At the ωB97M-V//ωB97X-D3(BJ) level, the gas-phase dissociative electron attachment e⁻ + CF3COOH → CF2C(O)OH + F⁻ (parent molecule: trifluoroacetic acid) (remark: not checked against measurements) shows a thermochemical threshold Eth(0 K) of 1.68 eV.
At the ωB97X-D3(BJ) level, gaseous SiBrI3⁺ (doublet, rearranged, cation of: bromotriiodosilane) shows a Hirshfeld charge q(Si) of 0.22 e, a Hirshfeld charge q(Br) of 0.06 e, a least positive Hirshfeld charge at a single I center of 0.14 e, a Hirshfeld charge of the most positive iodine atom of 0.29 e, a Hirshfeld spin density on Si of 0.01 and a Hirshfeld spin density on Br of 0.00.
According to r2SCAN+rVV10, the etch step (*Ge)3GeCl + NH3(g) → (*Ge)3Ge(NH2) + HCl(g) (NH3 replacing Cl) on Cl-terminated Ge(111) (one Cl per surface Ge atom) (1.25 nm² surface cell) (remark: other bonds change too) has a zero-point energy term ΔZPE in the reaction barrier from the adsorbed state of -0.07 eV, a ZPE correction to the transition-state energy relative to the separated reactants of -0.04 eV and a ΔZPE of reaction (isolated reactants to isolated products) of -0.09 eV.
According to PBEsol ΔSCF on r2SCAN+rVV10 geometries, a Ga atom (in Cl2Ga; bonded to 2 Cl, and to 2 O of the surface) of reacted GaCl3 (split into Cl2Ga (on O) and Cl (on Zn)) on InGaZnO₄ (amorphous, 6.9 surface OH per nm²) (areal coverage of 0.86 per square nanometer) (remark: its lab check passed, but had no case like this; one small patch, and a learned potential made the glass; the surface is metastable, as it has a lower form; other products may be lower) has a Ga 2p3/2 chemical shift referenced to the substrate's own Ga 2p3/2 line of 1.63 eV.
At the ωB97M-V//ωB97X-D3(BJ) level, the gas-phase ion-pair formation e⁻ + ScMe3 → ScMe2⁺ + CH3⁻ + e⁻ (remark: not checked against measurements) shows a thermochemical threshold Eth(0 K) of 8.88 eV.
At the optB88-vdW//rev-vdW-DF2 level, the reaction cyclo[CH2CH2CH2CHCHCH]* → chd* + H* on Al-terminated RuAl(100) (chd: 1,3-cyclohexadiene) (remark: not checked against measurements) shows a reaction energy at infinite separation of the adsorbed species of 0.03 eV.
According to ωB97X-D3(BJ), gaseous ZnHCl (name: chlorohydridozinc) has a Zn–H interatomic distance of 1.519 Å, a Zn–Cl interatomic distance of 2.102 Å and a θ(Cl–Zn–H) of 180 degrees.
According to B2GP-PLYP-D3(BJ)//ωB97X-D3(BJ), gaseous NiH (name: nickel monohydride) (remark: not checked against measurements; spin-contaminated) has an ionisation energy (vertical) of 8.14 eV, an IP_ad of 8.14 eV and a vertical electron affinity EA_v of 0.49 eV.
According to r2SCAN ΔSCF on r2SCAN+rVV10 geometries, a Cl atom (bonded to Si, and to Ru of the surface; one of 3 alike) of intact adsorbed SiHCl3 on uncovered (0001) face of ruthenium (areal coverage of 0.99 per square nanometer) (remark: its lab check passed, but had no case like this; at best metastable, as a reacted form is lower) has a Cl 2p3/2 core-level binding energy relative to EF (calibrated against one experimental peak) of 200.78 eV.
At the r2SCAN+rVV10 level, monoclinic (P21/c) HfO2 with Er on 6.25% of the cation sites and compensating vacancies on 1.56% of the O sites (stress-free, one quasi-random Hf30Er2O63 cell) shows a mass density of 10.015 g/cm³ and an ω_eff of the polar phonons of 343 cm-1.
According to HSE06 (partly with r2SCAN force constants) + T-matrix and Boltzmann transport, Ga substituting for B in cubic BAs in F4̄3m (neutral point defects, number density 1·10²⁰ cm⁻³) (remark: the same calculation in r2SCAN missed its lab check) has a κL (300 K, defect mass perturbation only) of 262 W/(m K) and a κ_lat at 300 K with the defect modeled as a pure force-constant perturbation of 260 W/(m K).
According to r2SCAN+rVV10, tetragonal (P42/nmc) ZrO2 with Al on 6.25% of the cation sites and compensating vacancies on 1.56% of the O sites (stress-free, one quasi-random Zr30Al2O63 cell) (remark: this method missed its lab check) has a mean static k value at fixed strain of 41.5, a minimum principal value of the static relative permittivity tensor at fixed strain of 19.2, an ε2^S (static, ε1^S ≤ ε2^S ≤ ε3^S, principal values) of 44.3 and a highest principal component of the static clamped-strain permittivity of 61.0.
According to r2SCAN molecular dynamics, one impact of a neutral 14 eV Ar atom on graphite(0001) slab (60° off-normal incidence, aimed along a line 1.74 Å from one top-layer C atom and 1.03 Å from another, substrate temperature 0 K, depths relative to the highest substrate atom, negative above it) (remark: one trajectory, not a mean) has a slab KE at t = 1.3 fs of 0.00 eV, a slab KE at t = 9.2 fs of 0.00 eV, a slab KE at t = 17.1 fs of 0.01 eV, a slab KE at t = 25.1 fs of 0.03 eV, a slab KE at t = 33.3 fs of 0.18 eV and a slab KE at t = 41.9 fs of 0.76 eV.
At the r2SCAN ΔSCF on r2SCAN+rVV10 geometries level, a Cl atom (bonded to Zr; one of 4 alike) of intact adsorbed ZrCl4 on hydroxylated α-quartz SiO₂(0001) (9.7 geminal OH/nm²) (areal coverage of 0.70 per square nanometer) (remark: not checked against measurements) shows a chemical shift ΔEb of the chlorine 2p3/2 binding energy relative to chlorine bonded to zirconium in ZrCl₄ vapour of -1.82 eV, an initial-state Cl 2p3/2 chemical shift referenced to Zr-bonded Cl in the free ZrCl₄ molecule of -1.10 eV and a final-state effect on the Cl 2p3/2 core-electron binding energy shift from Cl bonded to Zr in gaseous ZrCl₄ of -0.72 eV.
According to LDA, a bilayer of GaSe-type In2SSe (Se-In-In-S from the bottom) on InSe midway between AbbA BccB and AbbA CaaC stacking (sites lettered from the bottom, anions in capitals, strained to a common lattice) (remark: not checked against measurements) has a ΔE vs. AbbA BccB stacking of 19.50 meV per unit cell, a perpendicular distance between facing atomic planes of neighbouring layers of 3.041 Å and a potential step ΔV (upper minus lower vacuum) of -202.9 mV.
At the HSE06 on r2SCAN geometries level, an extra Ru atom in amorphous Ta2O5 (Fermi level at mid-gap) (remark: not checked against measurements; a learned potential made the glass) shows an energetically favored charge state of 3 e.
At the ωB97M-V//r2SCAN+rVV10 level, the reaction N-[C3H7Cl2Si]* + HfCl4 → N-HfCl3* + [C3H7Cl2Si]Cl at a full inhibitor layer of trichloro(propyl)silane (bound by Si(nPr)Cl3 + H* → SiC3H7Cl2* + HCl; 2.6 per nm²), less one molecule per cell, on amorphous Si₃N₄ with 4.3×10¹⁴ cm⁻² NH₂ and 4.3×10¹⁴ cm⁻² NH (1.16 nm² supercell) (remark: not checked against measurements; its edge-sharing tetrahedra may be unusually reactive; one patch of a glass that a learned potential made; the slab has a lower form) shows an E(adsorbed products) − E(separated reactants) of -0.45 eV and a reaction energy from the separated reactants to the separated products of 0.37 eV.
At the optB88-vdW//rev-vdW-DF2 level, the reaction Si2H6* + Cl* → SiH3SiH2* + HCl* on Co/Si-terminated CoSi(100) (remark: not checked against measurements) shows a reaction energy at infinite separation of the adsorbed species of 0.55 eV.
According to PBE0-D3(BJ)//ωB97X-D3(BJ), the gas-phase dissociation ZnEt2(thf) → ZnEt(thf) + C2H5 (thf: tetrahydrofuran) (remark: not checked against measurements) has a BDE at 0 K of 2.76 eV.
According to PBEsol ΔSCF on r2SCAN+rVV10 geometries, a surface Al atom (bonded to 3 O, and to O of the adsorbate; 0.6 Å below the adsorbate-free surface's top heavy atom) beside reacted H2O (split into OH (on Al) and H (on O)) on bare amorphous Al2O3 (coverage 0.90 per nm²) (remark: one small patch, and a learned potential made the glass; other products may be lower) has an Al 2p3/2 chemical shift referenced to the substrate's own Al 2p3/2 line of 0.22 eV.
According to PBEsol (partly with r2SCAN force constants) + T-matrix and Boltzmann transport, P on In's site in zinc-blende InAs in F-43m (charge +2, no free-carrier scattering, 1e20 defects/cm³) (remark: the same calculation in r2SCAN missed its lab check on dopants that give free carriers; the defect's scattering is probably a little low; the host's gap nearly or wholly closes in this functional) has a lattice thermal conductivity reduction at 300 K of 32 % and a defect contribution to the thermal resistivity at 300 K of 23 m K/kW.
At the RPBE//rev-vdW-DF2 level, the reaction BCl* + H* → HCl* + B* on Ir(111) (remark: not checked against measurements) shows a reaction energy at infinite separation of the adsorbed species of 1.95 eV.
According to PBEsol, Au on Ti's site in α-Ti in P63/mmc (remark: this method missed its lab check) has a lowest eigenvalue of the elastic dipole tensor (positive for lattice expansion) of -1.6 eV, a median of the three elastic dipole tensor eigenvalues (positive when the crystal tends to expand) of -1.6 eV and a P1 (elastic dipole principal values ordered P1 ≥ P2 ≥ P3, positive for dilatation of the crystal) of 0.3 eV.
At the r2SCAN level, P at the Σ9 (221)[1-10] symmetric tilt grain boundary in fcc Cu (substituting for Cu 1.6 Å from the boundary plane, one solute atom per 0.77 nm²) (remark: this method missed its lab check) shows a segregation energy relative to a substitutional site in bulk Cu (negative = favorable segregation) of -0.21 eV.